Task: estimate the hybrid DFT (HSE06) result for BaCaSnO4 [Cmcm] (on the lattice of BaSrSnO4) (remark: without LO-TO splitting).
Answer: highest optical phonon frequency at Γ 760 cm-1

Q: What does HSE12 give for ordered Ta₀.₇₅Nb₀.₂₅CoGe [P-43m] (remark: without LO-TO splitting)?
A: The highest optical phonon frequency at Γ is 329 cm-1.

Task: estimate the DFT (r2SCAN) result for HfTiC [Pmn2₁].
Answer: D(E) averaged from about 0.2 eV below to about 0.2 eV above EF 0.564 states/eV per atom, unscreened plasma energy averaged over polarisation directions 3.688 eV and ρ0λ averaged over transport directions 14.08 10⁻¹⁶ Ω m²

Task: estimate the PET-MAD-S 1.6 (machine-learned potential) result for scheelite-type ScVO₄ [I4₁/a].
Answer: lowest optical phonon frequency at Γ (imaginary shown as negative) 182.5 cm-1

Task: estimate the optB88-vdW result for Sc₂S [P4/nmm].
Answer: D(E) averaged from about 0.2 eV below to about 0.2 eV above EF 0.799 states/eV per atom

Task: estimate the DFT (r2SCAN) result for RbKPdCl₄ [Pmmm].
Answer: formation energy from the elements -1.63 eV/atom

Q: What does DFT-PBEsol give for SnZnSeTe [Pm]?
A: The a-axis length is 4.265 angstrom, the b lattice parameter is 4.192 angstrom, the c lattice constant is 6.348 angstrom, the mass density is 5.775 g/cc, the average distance from each atom to its closest neighbor is 2.554 angstrom and the angle β between the conventional lattice vectors a and c is 98.18 °.

Task: estimate the DFT (r2SCAN) result for ZnSnSeO₆ [P312].
Answer: mass density 6.039 g/cc, average distance from each atom to its closest neighbor 1.880 angstrom, a-axis length 5.042 angstrom, c lattice constant 4.484 angstrom and avg. NN distance at the Zn site (6 neighbors) 2.169 angstrom